With WC, we obtain for Ga2AuLa3 (P4/mmm, #123) a density of states within about 0.2 eV of the Fermi level of 0.997 states/eV per atom.

With r2SCAN, we obtain for a (001)-oriented surface of PtRh4 (I4/m, #87) (7.6 Å thick layer) a work function of 5.26 eV.

Calculations on the S_Te defect (site 1 of 2) in SnY4PTe2 (P2/m, #10) (substituted fraction x = 1/8) with r²SCAN+SOC yield a density of states within about 0.4 eV of the Fermi level of 0.287 states/eV per atom.

With r2SCAN, we obtain for the Ge_Si defect (next to 5 Hf, 3 Pd and 1 Si) in PdHf2Si2 (C2/m, #12) (substituted fraction x = 1/12) a lattice constant a of 10.19 Å, a lattice constant b of 3.929 Å, a lattice constant c of 9.437 Å, a mean distance from the doped site to its 9 nearest neighbours of 2.672 Å and a change in volume per atom of 0.533 %.

With r²SCAN+SOC, we obtain for the (001) surface of TaTi4C5 (I4/m) (4.3 Å film) a work function of 3.57 eV.

Calculations on In3CuRh2La3 (P-62m, #189) with HSEsol yield a calculated band gap of 0.00 eV.

Calculations on Zn3Pd2PtZr3 (P-62m, #189) with PBEsol yield a volume of 16.9 Å³ per atom.

Calculations on the neutral Vac_Ca defect (site 2 of 2) in AuCa2Sr2 (C2/m, #12) (30-atom supercell) with vdW-DF-C09 (remark: doubtful: a label or description may not fit the structure that was computed) yield a density of states within about 0.4 eV of the Fermi level of 0.859 states/eV per atom.

Calculations on a neutral S-on-In antisite (4-fold site) in In3GaTe3S (Cm) (32-atom cell, from the pure elements) with r2SCAN yield a formation energy of 2.43 eV.

With WC, we obtain for AuPdTi2Zr2 (I-4m2, #119) a density of states within about 0.4 eV of the Fermi level of 0.783 states/eV per atom.

With r2SCAN, we obtain for the Mn_Sc defect in Ni3IrSc2 (R-3m, #166) (substituted fraction x = 1/8) (remark: doubtful: it includes the strain energy of another functional's geometry) a substitution energy of 1.04 eV.

Calculations on Ti4Ir3 (R-3) with GAM (remark: doubtful: it includes the strain energy of another functional's geometry) yield a formation energy of -0.65 eV per atom.